DFT results

Crystal; Method; First defect level relative to the VBM [eV]; Trap depth Ec − Et of the last level [eV]
Te–Sn in 4 µm of silicon, doped to 6.2e14 cm⁻³; PBE plus HSE06's difference at one k-point, with HSE06 band edges; 0.672; 0.193